We ran r2SCAN on r2SCAN+rVV10 geometries on a surface O atom (bonded to Si, and to Si of the adsorbate; 0.4 Å below the adsorbate-free surface's top heavy atom) beside the adsorbed product of the step O-Si(nPr)Cl2* + H2O → O-Si(nPr)Cl(OH)* + HCl (earlier: Si(nPr)Cl3 binds at O-H and loses Cl as HCl) on SiO2 (amorphous, 4.1 surface OH per nm²) (coverage 0.69 per nm²) (remark: one small patch, and a learned potential made the glass; the surface is metastable, as it has a lower form; the product may have lower forms) and found that its Bader charge of O (ground state) is -1.62 e and its Bader charge of O (with the core hole, counting its charge) is -0.91 e. We ran r2SCAN on Sn on Hf's site next to interstitial O in monoclinic HfO2 in P21/c (charge -2, atom: O with 3 Hf at 2.06 to 2.19 Å and 5 O at 2.36 to 2.60 Å, part of the defect) and found that its Bader charge of O (ground state) is -1.28 e. We ran r2SCAN on r2SCAN+rVV10 geometries on a surface O atom (bonded to Zn and Ga, and to Al of the adsorbate; 0.5 Å below the adsorbate-free surface's top heavy atom) beside intact adsorbed AlCl3 on InGaZnO4 (amorphous, 6.9 surface OH per nm²) (coverage 0.86 per nm²) (remark: one small patch, and a learned potential made the glass; the surface is metastable, as it has a lower form; a bond of the surface opens) and found that its Bader charge of O (ground state) is -1.42 e and its Bader charge of O (with the core hole, counting its charge) is -0.84 e. We ran r2SCAN on r2SCAN+rVV10 geometries on a surface O atom (bonded to 2 Al, and to Ir of the adsorbate; accepting an H bond from O; 0.1 Å below the adsorbate-free surface's top heavy atom) beside the adsorbed product of the step O-H* + Ir(acac)3 → O-Ir(acac)2* + Hacac on hydroxylated alpha-phase Al2O3 (0001) with 15.3 × 10¹⁴ bridging OH groups per cm² (coverage 0.73 per nm²) (remark: the product may have lower forms) and found that its Bader charge of O (ground state) is -1.40 e and its Bader charge of O (with the core hole, counting its charge) is -0.84 e. When Y_{Zr}–V_{O} in ordered Hf0.5Zr0.5O2 in Pc (polar orthorhombic phase, Hf and Zr in alternate (001) planes, charge +1, on the O site with 2 Zr at 2.04 to 2.16 Å and 1 Hf at 2.13 Å, atom: O with 2 Hf at 2.11 to 2.22 Å, 1 Zr at 2.19 Å and 1 Y at 2.27 Å, 2.3 Å from the defect) is calculated with r2SCAN, the Bader charge of O (ground state) is -1.35 e and the change in the Bader charge of O (from the perfect crystal) is -0.01 e. We ran r2SCAN on Ir_{Zr} in monoclinic zirconia in P2_1/c (charge -1, atom: O with 1 Ir at 2.02 Å and 2 Zr at 2.04 to 2.09 Å, 2.0 Å from the defect) and found that its Bader charge of O (ground state) is -1.17 e and its change in the Bader charge of O (from the perfect crystal) is 0.13 e.